DFT results

crystal & case & theory & energy of the next electron configuration found above the lowest (0.45 Å apart) [eV] & energy of the next electron configuration found above the lowest (0.5 Å apart) [eV] & energy of the next electron configuration found above the lowest (0.6 Å apart) [eV] & energy of the next electron configuration found above the lowest (0.7 Å apart) [eV] & energy of the next electron configuration found above the lowest (0.8 Å apart) [eV] & energy of the next electron configuration found above the lowest (0.9 Å apart) [eV] \\
\hline
an isolated pair of neutral H and Ge atoms & lowest electronic state found & scalar-relativistic r2SCAN & 0.92 & 0.74 & 0.29 & 0.16 & 0.54 & 0.84 \\